| formula | theory | VBO (SrMg2N2 relative to WSe2) [eV] | CBO (SrMg2N2 relative to WSe2) [eV] |
|---|---|---|---|
| SrMg2N2 (10-11)/tungsten diselenide (0001) heterostructure, fit 2 | r2SCAN+rVV10 with HSE06 band edges | 0.471 | 2.00 |